Simulation summary

Crystal; Space group; Case; Theory; Result
CdZn4S4Se; I-4m2; P substituting for Se, 1 in 5; PET-MAD-S 1.6 (machine-learned potential); substitutional energy 1.72 eV
AgSnSb; F-43m; (110) surface, 7.1 Å film; HISS; calculated minimum vertical band gap 0.744 eV